Formula & Case & Functional & Remark & Result \\
\hline
clean α-Al₂O₃(0001) surface & reaction Al* + TiF4(g) → [1 Ti in Al's place, with 1 F adsorbed]* + AlF3(g) at a top Al atom (originally bonded to 3 O), 1.37 nm² cell & rev-vdW-DF2//r2SCAN+rVV10 & not checked against measurements & ΔE of the conversion reaction -0.59 eV \\
a free-standing (100) film of 6 cation layers cut from antipolar orthorhombic (Pbca) Hf0.5Zr0.5O2 & indexed on a 10.0 × 5.2 × 5.1 Å cell, Hf and Zr in alternate planes, with 4 H2O taken up on each face per 27 Å² cell & one-shot HSE06 on r2SCAN+rVV10 orbitals and geometries & the same calculation in r2SCAN+rVV10 missed its lab check & surface energy per unit area (mean of both faces, relative to the crystal and free H2O at 0 K) -0.63 J m-2; average adsorption energy E_ads per H₂O molecule, referenced to the clean slab (negative if favourable) -1.026 eV \\